First-principles data

Q: What does rev-vdW-DF2 give for CH₃OH on Br-precovered Mo(321) (6.3 Br/nm²) (periodic surface cell of 1.11 square nanometres)?
A: The shortest interfacial O–Mo bond, adsorbate O to surface Mo is 2.31 angstrom, the longest C-H bond length in the adsorbate is 1.10 angstrom, the d_C–O of the adsorbed species is 1.46 angstrom and the d_O–H of the adsorbed species is 1.00 angstrom.